Calculated properties

When paired Nb_W and C_Se substitutionals at adjacent sites in free-standing monolayer 2H-WSe2 is calculated with r²SCAN+rVV10 (remark: a lower bound, as the guest's own compounds aren't counted; not checked against measurements), the formation energy when neutral (W-rich, with Nb from bcc Nb and C from graphite) is 1.40 eV and the formation energy when neutral (Se-rich, with Nb from bcc Nb and C from graphite) is 0.59 eV.

We ran r²SCAN on an O atom (bonded to 2 In and 2 Zn; 3.08 Å from the defect) at interstitial H (charge -1; as H on metal; nearest metals Zn at 1.7 Å, In at 1.9 Å, In at 2.2 Å, In at 2.8 Å and In at 3.2 Å) in amorphous In-Ga-Zn-O (In:Ga:Zn = 3:1:2) (remark: not checked against measurements; a learned potential made the glass; usually not the lowest form at this charge; without the cell's charged background, about 0.2 eV higher per unit of positive charge; with the core hole its sign may differ) and found that its initial-state ΔBE(O 1s) vs. the O mean in the defect-free film is -0.14 eV and its O 1s BE shift (initial state only, same atom, defective minus pristine) is 0.34 eV.

We ran CCSD(T)//ωB97X-D3(BJ) on the gas-phase protolysis TiCp(OH)2Cl + H2O → TiCp(OH)3 + HCl (remark: the same calculation in ωB97M-V missed its lab check on transition metals' reaction enthalpies) and found that its enthalpy change of the reaction at 298 K is 42.9 kJ/mol.

We ran harmonic transition-state theory on r²SCAN+rVV10//rev-vdW-DF2 on AlH2(CH2CHCH2)* dissociation to AlH2* + CH2CHCH2* on Ni2Al3(10-11)-Al (remark: the same calculation in rev-vdW-DF2 missed its lab check on barriers; the barrier may be too low, as DFT didn't follow the whole path) and found that its log₁₀ of the forward rate constant kf (s⁻¹) at 200 °C is 8.0, its log₁₀ of the forward rate constant kf (s⁻¹) at 300 °C is 8.9, its log₁₀ of the forward rate constant kf (s⁻¹) at 400 °C is 9.5, its log10 kb (s⁻¹ per site, unit coverages) at 300 °C is 6.2 and its log10 γ at 300 °C, γ = reaction probability per gas-surface collision is 0.0.

When the polar Pca2₁ phase of Hf0.5Zr0.5O2 with 6.25 cat.% Ba and compensating vacancies on 3.12% of O sites ((111) film at 0% biaxial strain, one quasi-random Hf15Zr15Ba2O62 cell) is calculated with GGA-PBEsol (remark: not checked against measurements), the computed band gap (counting any defect levels) is 3.7 eV.

We ran r²SCAN on an In atom (with a share of the trapped electrons; neighbours O at 2.11, 2.21 and 2.22 Å; nearest metal Zn at 2.61 Å; 2.76 Å from the defect) at interstitial H (charge -1; as a hydroxyl; nearest metals In at 2.5 Å, In at 2.6 Å, In at 2.8 Å, In at 2.9 Å and In at 3.3 Å) in amorphous indium zinc oxide with an atomic In:Zn ratio of 1:2 (remark: not checked against measurements; a learned potential made the glass; metals trap two of the electrons, and in HSE06 such forms are almost never as stable as charge +1; includes a lasting rearrangement of the glass; without the cell's charged background, about 0.2 eV higher per unit of positive charge; with the core hole its sign may differ) and found that its initial-state ΔBE(In 1s) vs. the In mean in the defect-free film is 0.47 eV and its In 1s BE shift (initial state only, same atom, defective minus pristine) is 0.34 eV.

When a shorted capacitor of tetragonal (P4mm) PbTiO3 (001) between Cu(001) electrodes (17 cation planes thick, ending in TiO2, fcc Cu strained to fit the film, abrupt single-domain model) is calculated with r²SCAN+rVV10 (remark: not checked against measurements), the mean cation–anion relative polar displacement along the plane normal in the bulk is 0.41 Å.

We ran r²SCAN+rVV10 on a top Sn atom (originally bonded to 6 F) carrying 3 HCOO (the surface has 3 F fewer) on (001)-oriented SnF4 surface (1.65 nm² cell) and found that its q_Bader(Sn) is 2.72 e, its net Bader charge of all ligands is -1.74 e, its displacement of the Sn atom away from the surface is 0.83 Å, its shortest bond distance from the Sn atom to the surface is 2.01 Å and its residual coordination number of the Sn atom to the surface is 2.